Relaxed structures from a DFT study of a Si dangling bond (backed by three C) near the interface of SiO2 on the polar faces of 4H-SiC

They can include metastable forms and reference structures, such as a clean host or a free molecule. Learned potentials proposed many of the starting structures, and made any amorphous part.

A reaction's end (C91H10O63Si120), relaxed in r2SCAN:
284
Lattice="11.0972 0 0 -0.4268 11.089 0 -0.8096 0.6209 25.9901" pbc="T T T"
C 4.063 4.633 0.498
C 4.934 1.632 0.639
C 3.173 7.623 0.619
C 7.963 1.039 0.727
C 0.974 5.299 0.719
C 6.16 6.861 0.692
C 8.278 9.025 0.693
C 2.32 10.558 0.749
C 10.852 0.109 0.753
C 1.888 2.38 0.75
C 10.015 3.049 0.776
C 7.035 3.887 0.769
C 9.185 6.064 0.806
C 0.185 8.287 0.793
C 5.305 9.813 0.774
Si 3.628 2.896 1.226
Si 2.756 5.851 1.162
Si 6.598 2.172 1.339
Si 5.74 5.127 1.286
Si 7.856 7.319 1.343
Si 4.88 8.083 1.324
Si 1.898 8.816 1.333
Si 7.035 10.319 1.261
Si 1.461 0.659 1.37
Si 0.608 3.577 1.374
Si 8.74 4.315 1.381
Si -0.223 6.583 1.426
Si 9.985 9.497 1.368
Si 4.035 11.04 1.353
Si 9.635 1.363 1.485
C 2.753 5.841 3.118
C 6.596 2.149 3.227
C 3.622 2.896 3.155
C 5.73 5.109 3.187
C 7.878 7.317 3.226
C 4.88 8.069 3.209
C 1.907 8.803 3.223
C 7.036 10.309 3.183
C 4.037 11.034 3.233
C 1.47 0.666 3.251
C 9.604 1.386 3.321
C 0.621 3.607 3.254
C 8.738 4.354 3.254
C -0.219 6.569 3.28
C 10.002 9.519 3.25
Si 3.186 1.176 3.849
Si 5.312 3.384 3.835
Si 2.343 4.123 3.814
Si 7.44 5.592 3.847
Si 4.451 6.338 3.816
Si 1.499 7.07 3.844
Si 6.594 8.569 3.829
Si 6.173 0.426 3.853
Si 0.212 1.893 3.912
Si 8.3 2.63 3.882
Si 10.447 4.842 3.884
Si 9.584 7.802 3.881
Si 3.609 9.304 3.857
Si 0.621 10.024 3.872
Si 8.728 10.749 3.89
C 6.172 0.415 5.747
C 5.315 3.379 5.737
C 2.345 4.123 5.728
C 7.444 5.594 5.74
C 4.456 6.341 5.722
C 1.495 7.072 5.741
C 6.592 8.564 5.73
C 3.186 1.171 5.753
C 0.203 1.896 5.788
C 8.299 2.63 5.764
C 10.445 4.848 5.764
C 9.587 7.806 5.764
C 3.609 9.302 5.753
C 0.624 10.028 5.768
C 8.726 10.753 5.772
Si 1.484 0.667 6.399
Si 9.581 1.394 6.382
Si 6.588 2.136 6.373
Si 3.615 2.891 6.381
Si 0.642 3.627 6.377
Si 8.73 4.359 6.369
Si 5.732 5.109 6.356
Si 2.765 5.842 6.377
Si -0.214 6.577 6.368
Si 7.867 7.326 6.359
Si 4.887 8.065 6.366
Si 1.909 8.797 6.385
Si 10.013 9.53 6.395
Si 7.017 10.276 6.391
Si 4.039 11.025 6.385
C 8.733 4.358 8.247
C 5.729 5.112 8.241
C -0.21 6.582 8.245
C 7.865 7.333 8.236
C 1.481 0.671 8.29
C 9.579 1.392 8.256
C 6.584 2.127 8.257
C 3.616 2.886 8.282
C 0.646 3.629 8.257
C 2.761 5.842 8.277
C 4.889 8.064 8.263
C 1.909 8.797 8.277
C 10.013 9.536 8.28
C 7.017 10.28 8.284
C 4.037 11.021 8.283
Si 6.995 3.859 8.838
Si 9.165 6.115 8.829
Si 7.876 0.918 8.915
Si 4.885 1.653 8.938
Si 1.912 2.402 8.924
Si 10.041 3.107 8.852
Si 4.036 4.609 8.917
Si 1.055 5.347 8.911
Si 6.166 6.832 8.888
Si 3.19 7.566 8.915
Si 0.2 8.302 8.902
Si 8.299 9.047 8.904
Si 5.311 9.785 8.92
Si 2.333 10.524 8.915
Si -0.662 11.267 8.909
C 10.053 3.096 10.714
C 6.987 3.849 10.69
C 9.164 6.12 10.679
C 7.88 0.923 10.827
C 1.909 2.411 10.832
C 4.039 4.611 10.826
C 1.053 5.345 10.823
C 6.168 6.831 10.786
C 3.194 7.569 10.823
C 0.195 8.297 10.795
C 8.297 9.046 10.8
C 5.311 9.785 10.826
C 2.329 10.525 10.805
C -0.666 11.275 10.802
C 4.882 1.652 10.868
Si 8.734 4.356 11.11
Si 1.474 0.676 11.415
Si 5.773 5.093 11.394
Si -0.256 6.563 11.406
Si 7.883 7.3 11.395
Si 1.898 8.801 11.424
Si 10.014 9.544 11.404
Si 7.022 10.281 11.445
Si 9.588 1.427 11.458
Si 6.608 2.165 11.455
Si 3.603 2.903 11.504
Si 0.605 3.623 11.462
Si 2.766 5.846 11.46
Si 4.902 8.061 11.466
Si 4.024 11 11.481
C 8.741 4.34 12.835
C 1.477 0.678 13.273
C 5.817 5.08 13.275
C -0.284 6.537 13.311
C 7.901 7.272 13.293
C 1.88 8.799 13.3
C 10.017 9.56 13.276
C 7.021 10.281 13.335
C 9.585 1.453 13.439
C 6.621 2.176 13.39
C 0.566 3.627 13.417
C 2.784 5.861 13.368
C 4.919 8.055 13.408
C 4.021 10.983 13.403
C 3.584 2.922 13.47
Si 7.637 5.439 13.809
Si 8.357 2.88 13.893
Si 10.196 4.794 13.864
Si 4.557 6.298 13.931
Si 1.423 7.076 13.908
Si 9.594 7.818 13.861
Si 0.619 10.046 13.896
Si 8.728 10.779 13.942
Si 6.169 0.428 13.973
Si 3.164 1.148 13.97
Si 0.227 1.875 14.001
Si 5.351 3.413 13.971
Si 6.659 8.528 13.969
Si 3.56 9.22 14.035
Si 2.247 4.198 14.051
C 8.72 4.408 15.161
H 1.265 7.154 15.356
O 9.527 7.953 15.494
O 0.672 10.212 15.544
O 6.052 0.431 15.59
O 2.958 1.028 15.602
O 5.524 3.622 15.603
O 4.803 6.16 15.56
O 6.975 8.567 15.604
O 8.726 10.522 15.577
O 0.43 1.661 15.664
O 1.987 4.49 15.667
O 3.339 8.955 15.654
Si 8.468 9.012 16.145
Si 1.532 0.547 16.231
H 8.699 4.45 16.247
Si 5.192 4.909 16.53
H 10.385 1.755 17.094
Si 2.409 5.14 17.101
O 2.494 6.754 17.092
Si 3.113 8.255 17.114
Si 6.21 0.751 17.152
O 7.43 1.796 17.317
O 3.88 4.549 17.405
H -0.097 7.547 17.523
O 6.268 5.283 17.673
O 8.718 8.953 17.715
O 4.866 1.446 17.752
O 4.58 8.179 17.772
O 1.222 11.506 17.832
O 6.085 10.418 17.884
O 9.998 1.531 17.952
O 2.15 9.13 18.08
H 0.176 7.292 18.161
O 1.504 4.607 18.333
Si 8.589 2.151 18.388
O 8.701 3.769 18.54
O 8.877 6.466 18.714
Si 5.575 9.081 18.653
Si 1.485 10.33 18.945
Si 8.37 7.985 18.96
Si 4.532 2.212 19.146
O 6.765 8.091 19.108
O 2.968 2.598 19.272
Si 5.856 5.036 19.265
O 5.461 3.481 19.412
Si 8.661 5.068 19.51
O 0.064 10.003 19.633
Si 1.871 3.712 19.65
H 4.803 5.936 19.725
O 8.144 1.437 19.774
O 4.806 9.561 19.974
O 0.506 3.018 20.182
O 7.189 5.209 20.17
O 2.478 10.689 20.196
O 4.949 1.171 20.302
O 9.066 8.571 20.281
O 9.771 4.877 20.663
Si 4.036 10.774 20.683
Si -0.997 9.688 20.81
O 2.432 4.646 20.881
Si 8.665 1.157 21.272
Si -0.532 3.609 21.293
O 9.256 10.981 21.299
O 9.516 2.47 21.72
O 1.052 6.699 21.747
O -0.216 9.034 22.071
O 7.351 0.921 22.21
Si 1.647 5.247 22.174
O 4.516 10.666 22.228
O 0.402 4.22 22.493
Si 0.199 7.641 22.752
Si 5.623 11.52 23.068
O 9.968 6.803 23.198
O 2.528 5.51 23.507
O 5.225 1.571 23.83
O 1.147 7.914 24.043
O 8.836 4.462 24.092
O 4.109 3.7 24.218
O 9.77 2.034 24.31
O 5.081 5.989 24.304
O 3.94 8.182 24.262
O 6.681 8.244 24.272
O 2.389 10.115 24.327
O 8.71 10.377 24.325
O 6.16 10.649 24.306
O 0.001 11.237 24.325
O 2.624 1.583 24.359
Si 9.594 5.88 24.464
Si 3.679 5.176 24.602
Si 4.077 2.204 24.745
Si 5.324 7.512 24.813
Si 2.445 8.56 24.76
Si 7.319 9.669 24.83
Si 1.501 11.318 24.896
Si 9.635 11.626 24.879
Si 8.802 3.123 25.038
O 7.45 2.14 25.318
O -0.09 5.664 25.278
O 8.552 6.765 25.347
H 0.997 3.012 25.645
H 6.257 4.496 25.664
H -0.644 8.86 25.688
H 4.463 10.445 25.672

A reaction's end (C91H10O63Si120), relaxed in r2SCAN:
284
Lattice="11.0972 0 0 -0.4268 11.089 0 -0.8096 0.6209 25.9901" pbc="T T T"
C 4.063 4.632 0.497
C 4.934 1.631 0.638
C 3.173 7.623 0.618
C 7.963 1.039 0.726
C 1.888 2.379 0.749
C 0.974 5.299 0.718
C 6.16 6.86 0.691
C 8.278 9.024 0.692
C 2.32 10.558 0.748
C 10.853 0.109 0.753
C 10.016 3.049 0.775
C 7.035 3.887 0.768
C 9.186 6.064 0.805
C 0.185 8.286 0.793
C 5.306 9.813 0.774
Si 3.628 2.895 1.225
Si 2.756 5.85 1.161
Si 6.598 2.172 1.338
Si 5.74 5.127 1.285
Si 7.856 7.318 1.342
Si 4.88 8.082 1.323
Si 1.898 8.816 1.333
Si 7.036 10.318 1.26
Si 1.461 0.659 1.369
Si 0.608 3.576 1.373
Si 8.74 4.315 1.38
Si -0.223 6.583 1.425
Si 9.985 9.497 1.367
Si 4.036 11.04 1.352
Si 9.635 1.362 1.484
C 2.753 5.84 3.117
C 6.597 2.148 3.226
C 3.622 2.896 3.154
C 5.731 5.109 3.186
C 7.878 7.316 3.225
C 4.88 8.069 3.208
C 1.907 8.803 3.222
C 10.002 9.518 3.249
C 7.036 10.309 3.182
C 4.037 11.033 3.232
C 1.471 0.666 3.25
C 9.604 1.385 3.32
C 0.621 3.606 3.253
C 8.738 4.354 3.253
C -0.219 6.569 3.279
Si 3.187 1.176 3.848
Si 5.312 3.384 3.834
Si 2.343 4.123 3.813
Si 7.441 5.592 3.846
Si 4.451 6.338 3.815
Si 1.499 7.07 3.843
Si 6.594 8.568 3.828
Si 6.173 0.426 3.852
Si 0.212 1.893 3.911
Si 8.301 2.63 3.881
Si 10.448 4.841 3.883
Si 9.584 7.802 3.88
Si 3.609 9.304 3.856
Si 0.621 10.024 3.871
Si 8.729 10.748 3.889
C 6.172 0.415 5.746
C 5.315 3.378 5.736
C 2.345 4.123 5.726
C 7.444 5.594 5.739
C 4.456 6.341 5.721
C 1.496 7.071 5.74
C 6.593 8.563 5.729
C 3.186 1.171 5.752
C 0.203 1.895 5.787
C 8.299 2.63 5.763
C 10.445 4.847 5.763
C 9.587 7.805 5.763
C 3.61 9.302 5.752
C 0.624 10.028 5.767
C 8.727 10.753 5.771
Si 1.484 0.667 6.398
Si 9.581 1.394 6.381
Si 6.588 2.136 6.372
Si 3.615 2.891 6.38
Si 0.642 3.627 6.376
Si 8.73 4.359 6.368
Si 5.732 5.109 6.355
Si 2.765 5.842 6.376
Si -0.214 6.577 6.367
Si 7.867 7.325 6.358
Si 4.887 8.065 6.365
Si 1.91 8.796 6.384
Si 10.013 9.53 6.394
Si 7.018 10.276 6.39
Si 4.039 11.024 6.384
C 8.734 4.358 8.246
C 5.729 5.111 8.24
C -0.21 6.582 8.244
C 7.865 7.332 8.235
C 1.481 0.67 8.288
C 9.58 1.392 8.255
C 6.584 2.127 8.256
C 3.616 2.886 8.281
C 0.646 3.628 8.256
C 2.761 5.842 8.276
C 4.889 8.064 8.262
C 1.909 8.797 8.276
C 10.014 9.536 8.279
C 7.017 10.28 8.283
C 4.037 11.021 8.282
Si 6.995 3.858 8.837
Si 9.165 6.114 8.828
Si 7.877 0.918 8.914
Si 4.885 1.653 8.937
Si 1.912 2.402 8.923
Si 10.041 3.107 8.851
Si 4.036 4.609 8.916
Si 1.055 5.347 8.91
Si 6.167 6.831 8.887
Si 3.19 7.566 8.914
Si 0.2 8.301 8.901
Si 8.299 9.046 8.903
Si 5.311 9.784 8.919
Si 2.334 10.523 8.914
Si -0.662 11.266 8.908
C 10.053 3.096 10.713
C 6.987 3.849 10.689
C 9.164 6.12 10.678
C 7.88 0.923 10.826
C 1.909 2.41 10.831
C 4.04 4.61 10.825
C 1.053 5.344 10.822
C 6.168 6.83 10.785
C 3.194 7.569 10.821
C 0.195 8.297 10.793
C 8.297 9.046 10.799
C 5.311 9.785 10.825
C 2.329 10.525 10.803
C -0.666 11.275 10.801
C 4.882 1.652 10.867
Si 8.734 4.355 11.109
Si 1.474 0.676 11.413
Si 5.773 5.093 11.393
Si -0.256 6.563 11.404
Si 7.883 7.3 11.393
Si 1.898 8.8 11.423
Si 10.015 9.544 11.403
Si 7.022 10.28 11.444
Si 9.588 1.426 11.457
Si 6.608 2.164 11.454
Si 3.603 2.902 11.503
Si 0.605 3.623 11.46
Si 2.766 5.845 11.459
Si 4.903 8.06 11.464
Si 4.024 11 11.48
C 8.741 4.34 12.834
C 1.478 0.678 13.271
C 5.817 5.08 13.274
C -0.284 6.537 13.31
C 7.901 7.272 13.291
C 1.88 8.798 13.299
C 10.017 9.56 13.275
C 7.021 10.28 13.333
C 9.585 1.453 13.438
C 6.621 2.176 13.388
C 0.566 3.627 13.416
C 2.785 5.861 13.366
C 4.919 8.054 13.407
C 4.021 10.983 13.402
C 3.585 2.922 13.469
Si 7.637 5.439 13.807
Si 8.357 2.88 13.891
Si 10.196 4.794 13.862
Si 4.557 6.298 13.93
Si 1.423 7.075 13.906
Si 9.594 7.818 13.86
Si 0.619 10.046 13.894
Si 8.728 10.778 13.941
Si 6.169 0.428 13.971
Si 3.164 1.148 13.968
Si 0.227 1.874 14
Si 5.351 3.412 13.969
Si 2.247 4.197 14.05
Si 6.659 8.527 13.967
Si 3.56 9.22 14.033
C 8.72 4.408 15.159
H 1.265 7.152 15.355
O 9.526 7.953 15.493
O 0.672 10.211 15.543
O 6.052 0.43 15.589
O 2.958 1.028 15.6
O 5.524 3.622 15.602
O 4.802 6.159 15.559
O 6.974 8.567 15.602
O 8.726 10.521 15.575
O 0.43 1.66 15.662
O 1.987 4.49 15.666
O 3.339 8.955 15.652
Si 8.468 9.011 16.144
Si 1.533 0.546 16.23
H 8.699 4.449 16.246
Si 5.192 4.909 16.529
H 10.383 1.749 17.093
Si 2.409 5.14 17.099
O 2.493 6.754 17.092
Si 3.114 8.255 17.113
Si 6.21 0.749 17.151
O 7.429 1.796 17.316
O 3.88 4.549 17.404
H -0.103 7.552 17.517
O 6.268 5.283 17.67
O 8.717 8.952 17.713
O 4.866 1.443 17.751
O 4.583 8.177 17.768
O 1.222 11.506 17.831
O 6.086 10.417 17.882
O 9.996 1.526 17.952
O 2.155 9.132 18.081
H 0.181 7.305 18.154
O 1.504 4.607 18.332
Si 8.588 2.149 18.387
O 8.704 3.768 18.537
O 8.877 6.465 18.711
Si 5.576 9.08 18.651
Si 1.486 10.33 18.945
Si 8.371 7.984 18.958
Si 4.533 2.211 19.144
O 6.766 8.091 19.109
O 2.969 2.598 19.27
Si 5.857 5.035 19.262
O 5.463 3.48 19.408
Si 8.662 5.066 19.507
Si 1.871 3.711 19.649
O 0.065 10.001 19.63
H 4.803 5.934 19.723
O 8.143 1.437 19.773
O 4.805 9.562 19.97
O 0.506 3.017 20.18
O 7.19 5.207 20.167
O 2.477 10.691 20.196
O 4.949 1.171 20.303
O 9.069 8.566 20.279
O 9.771 4.875 20.661
Si 4.036 10.774 20.682
Si -0.996 9.687 20.808
O 2.432 4.645 20.88
Si 8.665 1.156 21.271
Si -0.531 3.608 21.291
O 9.255 10.979 21.295
O 9.517 2.468 21.718
O 1.053 6.698 21.746
O -0.214 9.034 22.07
O 7.352 0.92 22.209
Si 1.647 5.245 22.174
O 4.518 10.664 22.226
O 0.402 4.219 22.491
Si 0.2 7.641 22.751
Si 5.623 11.519 23.067
O 9.969 6.803 23.197
O 2.528 5.508 23.507
O 5.223 1.569 23.829
O 1.148 7.914 24.041
O 8.836 4.462 24.092
O 4.112 3.7 24.218
O 9.77 2.034 24.309
O 5.081 5.989 24.303
O 3.941 8.183 24.261
O 6.682 8.243 24.271
O 2.389 10.115 24.326
O 8.71 10.377 24.324
O 6.16 10.649 24.306
O 0.002 11.237 24.324
O 2.623 1.583 24.359
Si 9.594 5.88 24.463
Si 3.68 5.175 24.601
Si 4.077 2.204 24.744
Si 5.324 7.512 24.813
Si 2.446 8.56 24.759
Si 7.319 9.668 24.829
Si 1.501 11.318 24.895
Si 9.635 11.627 24.878
Si 8.802 3.123 25.037
O 7.45 2.14 25.317
O -0.09 5.663 25.277
O 8.553 6.766 25.346
H 0.997 3.012 25.644
H 6.257 4.495 25.663
H -0.644 8.86 25.687
H 4.463 10.445 25.671

A reaction's end (C91H10O63Si120), relaxed in r2SCAN:
284
Lattice="11.0972 0 0 -0.4268 11.089 0 -0.8096 0.6209 25.9901" pbc="T T T"
C 4.061 4.634 0.502
C 4.931 1.633 0.641
C 3.17 7.624 0.621
C 7.96 1.04 0.729
C 0.971 5.3 0.721
C 6.157 6.862 0.694
C 8.275 9.026 0.695
C 10.85 0.11 0.756
C 1.885 2.381 0.752
C 10.013 3.05 0.778
C 7.032 3.888 0.771
C 9.183 6.065 0.808
C 0.182 8.287 0.795
C 5.303 9.815 0.776
C 2.317 10.559 0.751
Si 3.625 2.897 1.228
Si 2.753 5.852 1.164
Si 6.595 2.174 1.341
Si 5.738 5.129 1.289
Si 7.853 7.32 1.345
Si 4.877 8.084 1.327
Si 1.895 8.817 1.336
Si 7.032 10.32 1.263
Si 1.458 0.66 1.372
Si 0.605 3.578 1.376
Si 8.737 4.316 1.383
Si -0.226 6.584 1.428
Si 9.982 9.498 1.37
Si 4.033 11.041 1.355
Si 9.633 1.363 1.487
C 2.75 5.842 3.12
C 6.593 2.15 3.229
C 3.619 2.897 3.157
C 5.728 5.11 3.19
C 7.875 7.318 3.228
C 4.877 8.07 3.211
C 1.904 8.804 3.225
C 7.033 10.31 3.185
C 4.034 11.034 3.235
C 1.468 0.667 3.253
C 9.601 1.386 3.323
C 0.618 3.607 3.255
C 8.735 4.355 3.256
C -0.222 6.57 3.282
C 9.999 9.519 3.252
Si 5.309 3.385 3.837
Si 2.34 4.124 3.815
Si 7.438 5.593 3.849
Si 4.448 6.339 3.818
Si 1.496 7.071 3.846
Si 6.591 8.569 3.831
Si 6.17 0.427 3.855
Si 3.184 1.177 3.85
Si 0.209 1.894 3.914
Si 8.298 2.631 3.884
Si 10.444 4.842 3.886
Si 9.581 7.803 3.883
Si 3.606 9.305 3.859
Si 0.618 10.025 3.874
Si 8.725 10.749 3.892
C 6.169 0.416 5.749
C 5.312 3.38 5.739
C 2.342 4.124 5.729
C 7.441 5.595 5.742
C 4.453 6.342 5.724
C 1.492 7.072 5.743
C 6.589 8.564 5.732
C 3.183 1.172 5.755
C 0.2 1.896 5.79
C 8.296 2.631 5.765
C 10.442 4.848 5.765
C 9.584 7.806 5.766
C 3.606 9.303 5.755
C 0.621 10.028 5.77
C 8.723 10.754 5.774
Si 1.48 0.668 6.4
Si 9.578 1.395 6.383
Si 6.585 2.137 6.374
Si 3.612 2.892 6.383
Si 0.639 3.628 6.378
Si 8.727 4.36 6.37
Si 5.729 5.11 6.358
Si 2.761 5.843 6.379
Si -0.217 6.578 6.369
Si 7.864 7.326 6.361
Si 4.883 8.066 6.368
Si 1.906 8.797 6.387
Si 10.009 9.531 6.396
Si 7.014 10.277 6.392
Si 4.036 11.025 6.387
C 8.73 4.359 8.248
C 5.725 5.112 8.242
C -0.214 6.583 8.247
C 7.861 7.333 8.238
C 1.478 0.671 8.291
C 9.576 1.392 8.257
C 6.58 2.128 8.258
C 3.612 2.886 8.283
C 0.643 3.629 8.258
C 2.758 5.843 8.279
C 4.885 8.065 8.264
C 1.906 8.798 8.278
C 10.01 9.536 8.281
C 7.013 10.28 8.285
C 4.034 11.021 8.284
Si 6.991 3.859 8.839
Si 9.161 6.116 8.83
Si 7.873 0.919 8.916
Si 4.881 1.653 8.938
Si 1.908 2.402 8.925
Si 10.038 3.108 8.852
Si 4.032 4.609 8.918
Si 1.051 5.348 8.913
Si 6.163 6.832 8.89
Si 3.187 7.567 8.917
Si 0.196 8.302 8.904
Si 8.295 9.047 8.905
Si 5.308 9.785 8.922
Si 2.33 10.524 8.916
Si -0.665 11.267 8.909
C 10.05 3.097 10.715
C 6.983 3.85 10.691
C 9.16 6.121 10.68
C 7.876 0.924 10.828
C 1.905 2.411 10.833
C 4.036 4.611 10.826
C 1.049 5.345 10.825
C 6.164 6.831 10.789
C 3.191 7.569 10.825
C 0.191 8.297 10.796
C 8.294 9.047 10.801
C 5.308 9.785 10.828
C 2.325 10.526 10.806
C -0.67 11.276 10.802
C 4.878 1.651 10.868
Si 8.73 4.356 11.108
Si 1.47 0.677 11.415
Si 5.769 5.093 11.395
Si -0.26 6.563 11.408
Si 7.879 7.301 11.397
Si 1.895 8.801 11.425
Si 10.011 9.545 11.404
Si 7.018 10.281 11.446
Si 9.585 1.427 11.458
Si 6.603 2.165 11.454
Si 3.599 2.902 11.504
Si 0.602 3.624 11.464
Si 2.763 5.845 11.461
Si 4.899 8.061 11.469
Si 4.02 10.999 11.483
C 8.736 4.34 12.832
C 1.474 0.679 13.273
C 5.811 5.08 13.276
C -0.288 6.535 13.314
C 7.897 7.272 13.296
C 1.876 8.799 13.3
C 10.013 9.561 13.275
C 7.018 10.281 13.336
C 9.581 1.454 13.437
C 6.615 2.176 13.388
C 0.563 3.628 13.421
C 2.782 5.859 13.368
C 4.916 8.056 13.414
C 4.017 10.981 13.407
C 3.581 2.921 13.467
Si 7.63 5.436 13.807
Si 8.349 2.879 13.888
Si 10.189 4.792 13.866
Si 4.553 6.299 13.934
Si 1.421 7.075 13.905
Si 9.592 7.819 13.86
Si 0.615 10.047 13.896
Si 8.726 10.781 13.94
Si 6.166 0.429 13.973
Si 3.161 1.148 13.969
Si 0.223 1.875 14.002
Si 5.345 3.413 13.97
Si 6.658 8.529 13.975
Si 3.554 9.218 14.04
Si 2.248 4.195 14.053
C 8.702 4.397 15.155
H 1.276 7.158 15.352
O 9.531 7.961 15.492
O 0.669 10.214 15.544
O 6.056 0.437 15.59
O 2.957 1.03 15.602
O 5.508 3.623 15.604
O 4.795 6.164 15.564
O 6.982 8.572 15.61
O 8.728 10.53 15.576
O 0.427 1.661 15.665
O 2.012 4.472 15.673
O 3.324 8.945 15.659
Si 8.478 9.02 16.146
Si 1.531 0.548 16.232
H 8.678 4.434 16.24
Si 5.188 4.913 16.532
H -0.319 6.185 16.678
H -0.315 5.47 16.874
H 10.39 1.749 17.094
Si 2.402 5.13 17.112
O 2.45 6.747 17.108
Si 3.08 8.246 17.119
Si 6.217 0.753 17.152
O 7.44 1.795 17.323
O 3.886 4.57 17.426
O 6.28 5.28 17.662
O 8.749 8.966 17.714
O 4.877 1.456 17.752
O 4.545 8.182 17.787
O 1.225 11.508 17.833
O 6.078 10.413 17.877
O 10.008 1.535 17.957
O 2.091 9.107 18.074
O 1.517 4.571 18.347
Si 8.6 2.162 18.389
O 8.725 3.785 18.523
Si 5.573 9.072 18.643
O 8.938 6.494 18.723
Si 1.478 10.329 18.946
Si 8.382 8 18.954
O 6.772 8.073 19.059
Si 4.558 2.211 19.155
O 2.995 2.59 19.304
Si 5.881 5.037 19.258
O 5.49 3.481 19.419
Si 8.697 5.083 19.497
O 0.061 10.021 19.649
Si 1.888 3.696 19.673
H 4.829 5.934 19.727
O 8.155 1.461 19.78
O 4.84 9.549 19.986
O 7.222 5.227 20.149
O 0.527 2.998 20.21
O 2.501 10.676 20.176
O 4.979 1.157 20.297
O 9.038 8.607 20.287
O 9.802 4.877 20.651
Si 4.054 10.764 20.679
Si 10.091 9.706 20.821
O 2.438 4.649 20.895
Si 8.665 1.176 21.282
Si -0.519 3.61 21.303
O 9.259 11.003 21.316
O 9.512 2.488 21.734
O 1.053 6.705 21.753
O -0.228 9.036 22.076
O 7.348 0.933 22.213
Si 1.65 5.255 22.183
O 4.517 10.666 22.23
O 0.406 4.228 22.506
Si 0.194 7.645 22.755
Si 5.621 11.524 23.069
O 9.964 6.803 23.199
O 2.528 5.523 23.516
O 5.219 1.573 23.831
O 1.14 7.921 24.047
O 8.833 4.463 24.095
O 4.102 3.702 24.218
O 9.768 2.034 24.314
O 5.082 5.989 24.309
O 3.936 8.181 24.264
O 6.677 8.247 24.273
O 2.389 10.117 24.33
O 8.708 10.377 24.327
O 6.16 10.654 24.307
O -0.001 11.236 24.327
O 2.619 1.584 24.361
Si 9.591 5.881 24.466
Si 3.679 5.179 24.608
Si 4.072 2.207 24.747
Si 5.322 7.513 24.816
Si 2.442 8.561 24.762
Si 7.316 9.671 24.832
Si 1.499 11.319 24.898
Si 9.633 11.626 24.882
Si 8.799 3.124 25.04
O 7.446 2.142 25.32
O -0.093 5.666 25.28
O 8.548 6.766 25.349
H 0.994 3.013 25.647
H 6.254 4.497 25.666
H -0.647 8.861 25.69
H 4.46 10.446 25.674
